tetragonal ordered Mg0.4Zn0.6S0.8Se0.2(100) surface in I-4m2, 5.8 Å slab; DFT (PBEsol); electron affinity 3.55 eV
Ge2AlTaO6 in R3, sheet, 1 layer; HSE06 hybrid DFT; electron affinity 2.63 eV
tetragonal CsSrBi(100) surface in P4/nmm, 11.4 Å slab; r2SCAN meta-GGA; electron affinity 1.97 eV
cubic SnPo(110) surface in F-43m, 12.7 Å slab; HSE12 (remark: doubtful: this k-mesh is coarse for a metal); electron affinity 4.20 eV
CsGeSbBr6 in P312, (11-20) surface, 10.8 Å film; HSEsol; electron affinity 3.63 eV
VSe2H, 2D form; TASK; electron affinity 4.17 eV
rhombohedral ordered In0.8Ga0.2As0.2Sb0.8(11-20) surface in R3m, 4.5 Å slab; r2SCAN meta-GGA; electron affinity 3.71 eV
rhombohedral SrGe2P2 in R-3m, 2D form, 2-layer-thick film; HISS (remark: doubtful: this k-mesh is coarse for a metal); electron affinity 3.72 eV
monoclinic CrGaSe3 in P2_1/m, 2D form, 2-layer-thick film; HSE06 hybrid DFT; electron affinity 4.52 eV
orthorhombic BaCaSn(001) surface in Pnma, 14.3 Å slab; DFT (PBEsol); electron affinity 2.10 eV
cubic Cs2CeCl6(111) surface in Fm-3m, 6.1 Å slab; r2SCAN meta-GGA; electron affinity 5.32 eV
monoclinic ScBi2AlO6(010) surface in P2_1/c, 8.4 Å slab; r2SCAN meta-GGA; electron affinity 3.02 eV
tetragonal RbNaO(100) surface in P4/nmm, 10.1 Å slab; HSE06 hybrid DFT; electron affinity 1.09 eV
monoclinic NaSnF2Cl(110) surface in P2_1/m, 10.0 Å slab; DFT (PBEsol); electron affinity 2.28 eV
MgSnN2, film, in (100) orientation,, thickness ≈ 9 Å, indexed as {10-10} in the underlying hexagonal cell; HSE12; electron affinity 4.04 eV
monoclinic ordered BiSbS1.5Te1.5 in P2/m, 2D form, 2-layer-thick film; TASK; electron affinity 4.34 eV
SrGeV2O8 in C2/m, (100) surface, 4.2 Å film; MGGAC; electron affinity 5.62 eV
InGa5Te3Se3, neutral antisite Se on the Te sublattice (Se_Te) (site 1 of 3) in a sheet, 36-atom supercell; r²SCAN+D3(BJ)-ATM; electron affinity 3.51 eV
AgMnO2 in C2/m, (010) surface, 8.6 Å film; vdW-DF-C09 (remark: not the ground state); electron affinity 3.75 eV
LiCl in P42/mnm, (101) surface, 10.1 Å film; DFT (PBEsol); electron affinity 1.74 eV
monoclinic ZrICl in C2/m, 2D form, 2-layer-thick film; r²SCAN+D3(BJ); electron affinity 3.52 eV
trigonal Pb5CdS6(10-10) surface in P-3m1, 7.1 Å slab; HSE06 hybrid DFT; electron affinity 3.88 eV
low-cristobalite BeF2(001) surface, 9.9 Å slab; DFT (PBEsol); electron affinity 2.49 eV
ScSe2, 2D form; r2SCAN meta-GGA; electron affinity 4.42 eV